Calculations on ordered In0.8Ga0.2P0.4Sb0.6 (Cm) with DFT-LDA yield a maximum zone-centre phonon frequency ω_max of the modelled cell of 324.0 cm-1 and an enthalpy of mixing ΔH_mix from the Imm2 end members In5P2Sb3 and Ga5P2Sb3 of 18.04 meV atom⁻¹. Calculations on a (10-10)-oriented surface of NiAs-type CrSb (d_slab = 6.7 Å) with DFT-LDA yield a spin polarisation of the electronic states near the Fermi level of 35.30 % and a max. atomic spin moment ms of 2.573 μ_B.